Simulation summary

* rhombohedral TaTi3V6W2 (R3m, no. 160): DFT (r2SCAN) DOS within ~0.4 eV of EF 1.518 states/eV per atom, alloy formation enthalpy from the R-3m parent compounds Ta2V3W and Ti2V3W 2.793 meV/atom
* orthorhombic CaNb2Pt2 (Fmmm, no. 69): DFT (r2SCAN) DOS within ~0.4 eV of EF 0.864 states/eV per atom, Hill shear modulus 24.29 GPa, Young's modulus (Voigt–Reuss–Hill average) 68.63 GPa, Poisson's ratio (Hill) 0.413, polycrystalline longitudinal elastic wave velocity vl 4.087 km s⁻¹, speed of sound (shear waves, polycrystal) 1.575 km s⁻¹
* trigonal NbWMoS6 (P3m1, no. 156), point defect S_i^{×}, supercell size: 36 atoms: r²SCAN+D3(BJ) (remark: doubtful: the cell, or its vacuum, may be too small for this result) DOS within ~0.4 eV of EF 0.285 states/eV per atom
* Ga2AlIn3N6 (P1): hybrid DFT (HSE06) theoretical bandgap 1.72 eV